Formula & Symmetry & System & Functional & Remark & Substitution energy E_sub [eV] \\
\hline
La₆Sn₂NO & #225 & P_N center, 1 in 4 & PBEsol & doubtful & 1.9 \\
ordered In₀.₅Al₀.₅P & #6 & C_P center (site 1 of 6), 1 in 12 & PBEsol & - & 3.1 \\
MgNb₄O₁₀ & #1 & Ti_Nb center (site 4 of 4), 1 in 8 & TPSS & doubtful: it includes the strain energy of another functional's geometry & -1.2 \\
Pb₃SnS₄ & #65 & Al_Pb center (site 2 of 2), 1 in 12 & PET-OMat-S (machine-learned potential) & - & -0.4 \\
Heusler NbCo₂Al & - & Ge_Al center, 1 in 8 & PBEsol & - & 0.6 \\
Sc₂Mn₃Al & #166 & Lu_Sc center, 1 in 8 & MACE-MPA-0 (machine-learned potential) & - & 0.3 \\
MgScAu2Si2 & Amm2 & Sn substituting for Si, 1 in 8 & LDA & doubtful: it includes the strain energy of another functional's geometry & 0.6 \\
MgO₂ (magnesium peroxide) & #205 & Pd_Mg center, 1 in 16 & AM05 & doubtful: it includes the strain energy of another functional's geometry & 5.9 \\